a-InGaZnO4 cooled at a rate of 3 × 10¹² K/s, In atom (bonded to 5 O; to 6 O without the defect; 2.39 Å from the defect) at an O vacancy (charge 0; the missing O was bonded to 3 In; nearest metals In at 1.7 Å, In at 2.1 Å, In at 2.4 Å, Ga at 2.9 Å and Ga at 3.5 Å); r²SCAN (remark: such values missed their lab check, which had only other elements; a learned potential made the glass); quadrupole coupling C_Q of ¹¹⁵In 389 MHz; field-gradient asymmetry η 0.21
a-In–Ga–Zn–O with cation ratio In:Ga:Zn = 2:1:3, In atom (bonded to 6 O; 3.04 Å from the defect) at an O vacancy holding two H (charge 0; as two H on metals; the missing O was bonded to 1 In and 2 Zn; nearest metals Zn at 2.2 Å, In at 2.2 Å, Zn at 2.4 Å, In at 2.9 Å and Zn at 3.2 Å); HSE06 on r2SCAN geometries (remark: such values missed their lab check, which had only other elements; a learned potential made the glass); quadrupole coupling C_Q of ¹¹⁵In -259 MHz
In-Ga-O in the amorphous phase (In:Ga at. ratio 3:1), In atom (bonded to 4 O; to 5 O without the defect; 3.65 Å from the defect) at an O vacancy holding one H (charge +1; as H on metal; the missing O was bonded to 3 In and 1 Ga; nearest metals Ga at 1.7 Å, In at 2.2 Å, In at 2.5 Å, Ga at 3.3 Å and In at 3.4 Å); LAK on r2SCAN geometries (remark: such values missed their lab check, which had only other elements; a learned potential made the glass); quadrupole coupling C_Q of ¹¹⁵In -292 MHz
a-In–Ga–Zn–O with cation ratio In:Ga:Zn = 2:1:2, In atom (bonded to 6 O; to 5 O without the defect; 2.75 Å from the defect) at interstitial H (charge -1; as a hydroxyl; nearest metals Zn at 2.3 Å, Zn at 2.4 Å, In at 2.5 Å, In at 2.7 Å and In at 3.3 Å); LAK on r2SCAN geometries (remark: such values missed their lab check, which had only other elements; a learned potential made the glass; metals trap two of the electrons, and in HSE06 such forms are almost never as stable as charge +1; includes a lasting rearrangement of the glass); quadrupole coupling C_Q of ¹¹⁵In 180 MHz
amorphous In-Zn oxide (In:Zn = 1:1), In atom (bonded to 6 O; 3.63 Å from the defect) at interstitial H (charge -1; as H on metal; nearest metals Zn at 1.6 Å, Zn at 1.8 Å, In at 2.6 Å, In at 2.8 Å and Zn at 3.2 Å); LAK on r2SCAN geometries (remark: such values missed their lab check, which had only other elements; a learned potential made the glass; usually not the lowest form at this charge; includes a lasting rearrangement of the glass); quadrupole coupling C_Q of ¹¹⁵In 224 MHz
amorphous In-Zn oxide (In:Zn = 1:2), In atom (bonded to 6 O; 3.63 Å from the defect) at interstitial H (charge -1; as H on metal; nearest metals Zn at 1.7 Å, Zn at 1.7 Å, Zn at 1.8 Å, Zn at 2.8 Å and In at 3.2 Å); HSE06 on r2SCAN geometries (remark: such values missed their lab check, which had only other elements; a learned potential made the glass; it may ionize in a larger cell; usually not the lowest form at this charge); quadrupole coupling C_Q of ¹¹⁵In 319 MHz
a-In–Ga–Zn–O with cation ratio In:Ga:Zn = 10:1:1, In atom (bonded to 5 O; 3.81 Å from the defect) at an O vacancy holding one H (charge +1; as H on metal; the missing O was bonded to 3 In; nearest metals In at 2.1 Å, In at 2.2 Å, In at 2.3 Å, In at 3.5 Å and In at 3.8 Å); HSE06 on r2SCAN geometries (remark: such values missed their lab check, which had only other elements; a learned potential made the glass); quadrupole coupling C_Q of ¹¹⁵In 221 MHz
a-In–Ga–Zn–O with cation ratio In:Ga:Zn = 3:1:1, In atom (bonded to 6 O; 3.67 Å from the defect) at interstitial H (charge -1; as H on metal; nearest metals In at 1.8 Å, Ga at 1.8 Å, In at 3.1 Å, Ga at 3.1 Å and In at 3.4 Å); r²SCAN (remark: such values missed their lab check, which had only other elements; a learned potential made the glass; usually not the lowest form at this charge; the sign means little, as η is near 1); quadrupole coupling C_Q of ¹¹⁵In 171 MHz; field-gradient asymmetry η 0.96
amorphous In-Ga-Zn oxide (In:Ga:Zn = 2:1:1), In atom (bonded to 6 O at 2.08 to 2.26 Å), defect-free, quenched sample 2; LAK on r2SCAN geometries (remark: such values missed their lab check, which had only other elements; a learned potential made the glass); quadrupole coupling C_Q of ¹¹⁵In 186 MHz
a-In–Ga–Zn–O with cation ratio In:Ga:Zn = 4:2:3, In atom (bonded to 6 O; 3.24 Å from the defect) at interstitial H (charge +1; as a hydroxyl; nearest metals In at 2.7 Å, Ga at 2.7 Å, In at 2.8 Å, In at 2.8 Å and Ga at 3.2 Å); r²SCAN (remark: such values missed their lab check, which had only other elements; a learned potential made the glass); quadrupole coupling C_Q of ¹¹⁵In -308 MHz; field-gradient asymmetry η 0.13
a-In–Ga–Zn–O with cation ratio In:Ga:Zn = 3:1:2, In atom (bonded to 7 O at 2.14 to 2.43 Å), defect-free, quenched sample 6; r²SCAN (remark: such values missed their lab check, which had only other elements; a learned potential made the glass); quadrupole coupling C_Q of ¹¹⁵In -122 MHz; field-gradient asymmetry η 0.66
In-Ga-O in the amorphous phase (In:Ga at. ratio 1:2), In atom (bonded to 5 O at 2.06 to 2.24 Å), defect-free, quenched sample 2; LAK on r2SCAN geometries (remark: such values missed their lab check, which had only other elements; a learned potential made the glass); quadrupole coupling C_Q of ¹¹⁵In 114 MHz